DFT results

With r2SCAN meta-GGA, we obtain for HfIrCu (Cmcm) an average Bader volume of Hf of 13.1 Å3, an average Bader volume of Ir of 22.3 Å3 and an average Bader volume of Cu of 12.8 Å3.